According to r2SCAN on r2SCAN+rVV10 geometries, one Xe atom in a-TiSi₂O₆ (remark: not checked against measurements; a learned potential made the glass; in some cells counted from a lower form of the glass) has a median of ETS − E_min for diffusion over 5 cells (TS: highest point of the easiest path through the glass, min: lowest-energy site) of 2.95 eV.